Simulation summary

aluminum nitride AlN, W substitutional on Al, charge 0, spin 3/2, about Cs symmetry, nucleus: Al with 4 N at 1.88 to 1.89 Å, 3.23 Å from the atom with the most spin by HSE06 hybrid DFT (remark: the ground state is unsure) -> e²qQ/h of ²⁷Al 2.41 MHz, EFG asymmetry (V_xx − V_yy)/V_zz 0.10, N↑ − N↓ in the atom's Voronoi cell 0.018 electrons, integrated s spin density inside the atomic PAW sphere 0.005 electrons, p-orbital spin population in the atom's PAW sphere 0.007 electrons, d-projected spin magnetization within the atom's PAW sphere 0.003 electrons